First-principles data

Q: What does r²SCAN+rVV10 give for the (112) surface of Li2SrBi2 [P4/nmm]?
A: The E<sub>vac</sub> − E<sub>F</sub> is 4.03 eV.

Task: estimate the DFT (r2SCAN) result for the (11-20) surface of NiAs-type IrSn.
Answer: E<sub>vac</sub> − E<sub>F</sub> 4.71 eV

Q: What does DFT (r2SCAN) give for the (100) surface of Ca<sub>2</sub>InPd<sub>2</sub> [C2/c]?
A: The E<sub>vac</sub> − E<sub>F</sub> is 3.12 eV.

Q: What does DFT (r2SCAN) give for the (20-3) surface of Cu<sub>3</sub>Pd<sub>4</sub> [C2/m]?
A: The E<sub>vac</sub> − E<sub>F</sub> is 4.97 eV.

Q: What does r²SCAN+rVV10 give for the (010) surface of Sc<sub>2</sub>TeY [Cmcm]?
A: The E<sub>vac</sub> − E<sub>F</sub> is 3.75 eV.

Q: What does DFT (r2SCAN) give for the (112) surface of B<sub>2</sub>Pt<sub>5</sub> [C2/m]?
A: The E<sub>vac</sub> − E<sub>F</sub> is 5.27 eV.

Q: What does r²SCAN+rVV10 give for the (001) surface of Ga<sub>2</sub>SbSc<sub>5</sub> [Cmcm]?
A: The E<sub>vac</sub> − E<sub>F</sub> is 2.99 eV.

Q: What does DFT (r2SCAN) give for the (01-18) surface of Sc3Mo4 [R-3m]?
A: The E<sub>vac</sub> − E<sub>F</sub> is 3.42 eV.

Task: estimate the DFT (r2SCAN) result for the (103) surface of Al<sub>2</sub>LaPd<sub>2</sub> [P4/nmm].
Answer: E<sub>vac</sub> − E<sub>F</sub> 3.76 eV

Task: estimate the DFT (r2SCAN) result for the (100) surface of TaAl [P4/mmm].
Answer: E<sub>vac</sub> − E<sub>F</sub> 3.77 eV

Task: estimate the DFT (r2SCAN) result for the (111) surface of InK<sub>2</sub>Sb [Cmcm].
Answer: E<sub>vac</sub> − E<sub>F</sub> 1.98 eV

Q: What does DFT (r2SCAN) give for the (10-10) surface of Hg<sub>3</sub>Y [P6<sub>3</sub>/mmc]?
A: The E<sub>vac</sub> − E<sub>F</sub> is 4.07 eV.

Task: estimate the r²SCAN+rVV10 result for the (118) surface of Bi<sub>2</sub>SrZn [I4/mmm].
Answer: E<sub>vac</sub> − E<sub>F</sub> 3.54 eV

Task: estimate the DFT (r2SCAN) result for the (11-20) surface of Hf<sub>9</sub>SeW<sub>4</sub> [P6<sub>3</sub>/mmc].
Answer: E<sub>vac</sub> − E<sub>F</sub> 3.34 eV

Task: estimate the DFT (r2SCAN) result for the (110) surface of Zr4Ru [I4/m].
Answer: E<sub>vac</sub> − E<sub>F</sub> 3.59 eV

Q: What does r²SCAN+rVV10 give for the (011) surface of NTi<sub>3</sub>Zn [Cmcm]?
A: The E<sub>vac</sub> − E<sub>F</sub> is 3.90 eV.

Task: estimate the DFT (r2SCAN) result for the (102) surface of Nb4MoMn [P4/mmm] (no spin).
Answer: E<sub>vac</sub> − E<sub>F</sub> 4.35 eV

Task: estimate the DFT (r2SCAN) result for the (110) surface of Ba<sub>3</sub>BiO [Pm-3m].
Answer: E<sub>vac</sub> − E<sub>F</sub> 2.47 eV

Task: estimate the DFT (r2SCAN) result for the (110) surface of Mo<sub>4</sub>Ta [I4/mmm].
Answer: E<sub>vac</sub> − E<sub>F</sub> 4.54 eV

Q: What does DFT (r2SCAN) give for the (11-23) surface of RuSc<sub>2</sub>Zn<sub>3</sub> [R-3m]?
A: The E<sub>vac</sub> − E<sub>F</sub> is 3.82 eV.

Q: What does DFT (r2SCAN) give for the (100) surface of O<sub>40</sub>Sr<sub>4</sub>Ta<sub>25</sub> [P2/m]?
A: The E<sub>vac</sub> − E<sub>F</sub> is 3.19 eV.

Task: estimate the DFT (r2SCAN) result for the (310) surface of Al<sub>2</sub>PdSr<sub>2</sub> [C2/c].
Answer: E<sub>vac</sub> − E<sub>F</sub> 3.12 eV

Task: estimate the DFT (r2SCAN) result for the (131) surface of CaCd<sub>2</sub>Cu [Cmcm].
Answer: E<sub>vac</sub> − E<sub>F</sub> 3.52 eV

Q: What does DFT (r2SCAN) give for the (110) surface of Ge<sub>4</sub>MnRh [I4/mcm]?
A: The E<sub>vac</sub> − E<sub>F</sub> is 4.76 eV.